HSE06 on r2SCAN geometries run on a-In–Ga–Zn–O with cation ratio In:Ga:Zn = 2:1:2, O atom (bonded to 1 In, 1 Ga and 2 Zn; 2.94 Å from the defect) at an O vacancy holding one H (charge +1; as H on metal; the missing O was bonded to 1 In and 2 Ga; nearest metals Ga at 2.1 Å, Ga at 2.4 Å, In at 2.7 Å, Zn at 3.2 Å and Zn at 3.2 Å) (remark: such values missed their lab check; a learned potential made the glass) finished: C_Q (e²qQ/h) of ¹⁷O = 3.70 MHz
LAK on r2SCAN geometries run on a-InGaZnO4, O atom (bonded to 1 Ga and 3 Zn; 2.84 Å from the defect) at interstitial H (charge -1; as H on metal; nearest metals Ga at 1.6 Å, Zn at 1.8 Å, Zn at 2.9 Å, Zn at 3.2 Å and Zn at 3.3 Å) (remark: such values missed their lab check; a learned potential made the glass; the structure isn't a minimum in HSE06; usually not the lowest form at this charge) finished: C_Q (e²qQ/h) of ¹⁷O = -3.14 MHz
HSE06 on r2SCAN geometries run on amorphous In-Ga-Zn oxide (In:Ga:Zn = 4:2:3), O atom (bonded to 4 In; 3.37 Å from the defect) at an O vacancy holding one H (charge +1; as H on metal; the missing O was bonded to 3 In and 1 Zn; nearest metals In at 2.1 Å, In at 2.3 Å, Zn at 2.4 Å, In at 2.7 Å and Zn at 3.1 Å) (remark: such values missed their lab check; a learned potential made the glass) finished: C_Q (e²qQ/h) of ¹⁷O = 2.69 MHz
r2SCAN run on a-InGaO (In:Ga = 2:1), O atom (bonded to 2 In and 1 Ga; 3.58 Å from the defect) at interstitial H (charge -1; as a hydroxyl; nearest metals Ga at 2.4 Å, In at 2.4 Å, Ga at 2.4 Å, In at 2.7 Å and Ga at 2.7 Å) (remark: such values missed their lab check; a learned potential made the glass; the structure isn't a minimum in HSE06; metals trap two of the electrons, and in HSE06 such forms are almost never as stable as charge +1) finished: C_Q (e²qQ/h) of ¹⁷O = 4.37 MHz, η (EFG) = 0.64
r2SCAN run on a-InZnO (In:Zn = 1:3), O atom (bonded to 2 In and 1 Zn; 3.83 Å from the defect) at interstitial H (charge -1; as a hydroxyl; nearest metals Zn at 2.0 Å, Zn at 2.2 Å, Zn at 2.6 Å, In at 2.6 Å and Zn at 2.7 Å) (remark: such values missed their lab check; a learned potential made the glass; it may ionize in a larger cell; metals trap two of the electrons, and in HSE06 such forms are almost never as stable as charge +1; the sign means little, as η is near 1) finished: C_Q (e²qQ/h) of ¹⁷O = -4.26 MHz, η (EFG) = 0.91
HSE06 on r2SCAN geometries run on a-In–Ga–Zn–O with cation ratio In:Ga:Zn = 1:3:2, O atom (bonded to 2 Ga and 1 Zn; 2.87 Å from the defect) at an O vacancy (charge 0; the missing O was bonded to 2 Ga and 1 Zn; nearest metals Ga at 1.5 Å, Ga at 1.8 Å, Zn at 2.7 Å, Ga at 3.4 Å and Zn at 3.5 Å) (remark: such values missed their lab check; a learned potential made the glass; the sign means little, as η is near 1) finished: C_Q (e²qQ/h) of ¹⁷O = 3.88 MHz
r2SCAN run on a-In–Ga–Zn–O with cation ratio In:Ga:Zn = 1:2:1, O atom (bonded to 2 In, 1 Ga and 1 Zn; 2.55 Å from the defect) at an O vacancy holding one H (charge +1; as H on metal; the missing O was bonded to 3 In and 1 Ga; nearest metals In at 1.9 Å, In at 2.5 Å, In at 2.6 Å, Ga at 2.7 Å and Zn at 3.0 Å) (remark: such values missed their lab check; a learned potential made the glass; includes a lasting rearrangement of the glass) finished: C_Q (e²qQ/h) of ¹⁷O = -2.14 MHz, η (EFG) = 0.78
LAK on r2SCAN geometries run on amorphous In-Ga-Zn oxide (In:Ga:Zn = 1:1:2), O atom (bonded to 1 In, 1 Ga and 2 Zn; 3.07 Å from the defect) at an O vacancy (charge 0; the missing O was bonded to 1 In and 2 Ga; nearest metals Ga at 1.5 Å, Ga at 1.6 Å, In at 2.3 Å, Zn at 3.1 Å and Ga at 3.4 Å) (remark: such values missed their lab check; a learned potential made the glass) finished: C_Q (e²qQ/h) of ¹⁷O = -1.91 MHz